DFT results

- α-AlF3(11-20), reaction Al(py)* + pyridine(g) → Al(py)2* (py = pyridine) at a top Al atom (originally bonded to 5 F), 1.39 nm² cell: HSE06-D3(BJ)//r2SCAN+rVV10 (remark: not checked against measurements; a state may be metastable) reaction energy of the ligand's uptake -1.48 eV
- fluorinated monoclinic HfO2(-111), with 18.3 F per nm², reaction HfH* + F* + SiH4(g) → HfH2* + SiH3F(g) at a top Hf atom (originally bonded to 6 F; already out on the surface, 6.3 Å from its lattice site), in a rebuilt form of the surface, 1.31 nm² cell: rev-vdW-DF2//r2SCAN+rVV10 (remark: not checked against measurements; includes a rearrangement of the surface; the surface has many rebuilt forms, and lower ones may exist; the surface is metastable, as it has a lower form) reaction energy of the ligand's uptake 0.89 eV
- ZrF₄ (amorphous), reaction Zr(C2H5)2* + F* + C2H6(g) → Zr(C2H5)3* + HF(g) at a top Zr atom (originally bonded to 6 F), 1.39 nm² slab cell: rev-vdW-DF2//r2SCAN+rVV10 (remark: not checked against measurements; one site of one small amorphous model) reaction energy of the ligand's uptake 2.79 eV
- HfF₄(100), reaction Hf(tfac)* + F* + Htfac(g) → Hf(tfac)2* + HF(g) (tfac = trifluoroacetylacetonate) at a top Hf atom (originally bonded to 6 F), 1.52 nm² slab cell: r2SCAN+rVV10 (remark: not checked against measurements; a state may be metastable) reaction energy of the ligand's uptake -0.08 eV